crystal; system; method; shortest bond length from In to water [Å]; longest bond length from In to water [Å]
[In(H₂O)₆]3+ in water; octahedrally coordinated, singlet spin state; B3LYP-D4/C-PCM with no outer waters; 2.191; 2.199